crystal & case & theory & remark & result \\
\hline
Si vacancy near the interface of coherently strained Si$_{0.5}$Ge$_{0.5}$ on a Si(001) substrate & 7.5 Å into the Si from interface 1, at a site bonded to 4 Si & HSE06 hybrid DFT & one site in one model; this method missed its lab check & Fermi contact coupling of 29Si at the atom carrying the most spin, charge state -1 -367.7 MHz \\
O vacancy with added H near the interface of HfO$_{2}$/SiO$_{2}$ on Si(001) (model 2) & 0.8 Å into the amorphous SiO2 from interface 1, the upper (001) face of Si against SiO2 & HSE06 hybrid DFT & one site in one model; the passivant doesn't stay bonded at the defect; this method missed its lab check & Fermi contact coupling of 29Si at the atom carrying the most spin, charge state 0 -277.2 MHz \\